{"compound": "SrCuCoF₆ (strontium copper cobalt fluoride)", "space_group": "C2, No. 5", "method": "r2SCAN+U and HSE06", "remark": "signs depend on the cell's orientation", "d34 [pC/N]": -5.3, "d36 [pC/N]": -17.7}
{"compound": "NiGeO₂", "space_group": "P1, No. 1", "method": "r2SCAN+U and HSE06", "remark": "signs depend on the cell's orientation", "d11 [pC/N]": 1.9, "d12 [pC/N]": 11.3, "d13 [pC/N]": 39.1, "d14 [pC/N]": -30.9, "d15 [pC/N]": 69.0, "d16 [pC/N]": -33.4}
{"compound": "ZnGaON", "space_group": "Pca2₁, No. 29", "method": "r2SCAN", "remark": "signs depend on the cell's orientation", "d15 [pC/N]": -5.5, "d24 [pC/N]": -6.6, "d31 [pC/N]": -2.4, "d32 [pC/N]": -2.8, "d33 [pC/N]": 4.7}
{"compound": "Sr₄GeTe₅", "space_group": "I4, No. 79", "method": "r2SCAN+rVV10 and r2SCAN", "remark": "signs depend on the cell's orientation", "d14 [pC/N]": 15.6, "d15 [pC/N]": -52.8, "d31 [pC/N]": -1.1, "d33 [pC/N]": -0.7}
{"compound": "TlZnPO4", "space_group": "P21", "method": "r2SCAN", "remark": "signs depend on the cell's orientation", "d14 [pC/N]": 2.2, "d16 [pC/N]": -9.9, "d21 [pC/N]": 5.9, "d22 [pC/N]": 7.1, "d23 [pC/N]": -10.7, "d25 [pC/N]": -0.4}
{"compound": "FeAs₄ (iron arsenide)", "space_group": "C222₁, No. 20", "method": "r2SCAN", "remark": "signs depend on the cell's orientation", "d14 [pC/N]": -2.9, "d25 [pC/N]": -3.7, "d36 [pC/N]": 3.2}
{"compound": "TeO2", "space_group": "C2", "method": "r2SCAN", "remark": "signs depend on the cell's orientation", "d14 [pC/N]": -53.8, "d16 [pC/N]": -108, "d21 [pC/N]": -14.9, "d22 [pC/N]": -19.9, "d23 [pC/N]": -3.2, "d25 [pC/N]": -19.5}
{"compound": "Lu₂(CN₂)₃", "space_group": "R32, No. 155", "method": "r2SCAN", "remark": "signs depend on the cell's orientation", "d11 [pC/N]": 1.0, "d14 [pC/N]": 1.4}